We ran HSE06@PBE on a 2D sheet of ordered GaSe0.5S0.5 (isotropic in-plane strain of +4%) (remark: doubtful) and found that its electron affinity χ is 4.27 eV.